Computed values

MACE-MPA-0 (machine-learned potential) run on ZnCu₂Ag₁₂ in Immm finished: V/N = 17.1 Å³ per atom
LDA run on InAlAsSb in Pmn21, (110) surface, 7.5 Å film (remark: doubtful: it includes the strain energy of another functional's geometry) finished: surface formation energy = 0.59 J/m^2
optB86b-vdW run on Nb6MoRu in I4/mmm, Au substituting for Ru, 1 in 4 finished: D(E) averaged from about 0.4 eV below to about 0.4 eV above EF = 0.766 states/eV per atom
r2SCAN run on La2Ir4GeAs3 in P-4m2, Ga substituting for Ge, 1 in 4 finished: substitution energy E_sub = 0.00 eV
r2SCAN+rVV10 run on CsLi₂Br₃ in P4̄m2, Te atom occupying a Br lattice site (4-fold site), site fraction 1/24 finished: total magnetization of the cell = 1 Bohr magnetons, maximum spin magnetic moment on a single atom = 0.494 Bohr magnetons
r2SCAN run on TiNb₄C₄ in I4/m, neutral Ti-on-Nb antisite, supercell size: 36 atoms, reference: pure elements finished: formation enthalpy = -0.74 eV
HSE12s run on Ti₆VMoC₄ in R3m finished: D(E) averaged from about 0.4 eV below to about 0.4 eV above EF = 0.549 states/eV per atom
r2SCAN run on Y₈SiAs₄S₃ in R3̄m, Sb atom occupying an As lattice site (site 1 of 2), site fraction 1/8 finished: substitution energy E_sub = 1.19 eV
SevenNet-l3i5 (machine-learned potential) run on Au₇Ag₂ in P3̄1m, Cd atom occupying an Au lattice site (next to 6 Ag and 6 Au), site fraction 1/21 finished: substitution energy E_sub = -0.29 eV
r2SCAN run on MnIr₃ in I4/mmm, neutral vacancy on the Ir sublattice (site 2 of 2), 32-atom host supercell finished: D(E) averaged from about 0.4 eV below to about 0.4 eV above EF = 0.819 states/eV per atom, total magnetization of the cell = 0.000 Bohr magnetons, maximum spin magnetic moment on a single atom = 3.676 Bohr magnetons
r2SCAN run on Ba2OHI in C2/m, (100) surface, 12.2 Å film finished: surface formation energy = 0.34 J/m^2
rVV10 run on MnPtSe₄ in C2/m (remark: not the ground state) finished: polycrystalline shear modulus in the Voigt-Reuss-Hill approximation = 22.63 GPa, isotropic Young's modulus in the Voigt–Reuss–Hill (VRH) scheme = 58.20 GPa, maximum spin magnetic moment on a single atom = 2.937 Bohr magnetons, Poisson's ratio (Voigt–Reuss–Hill average) = 0.286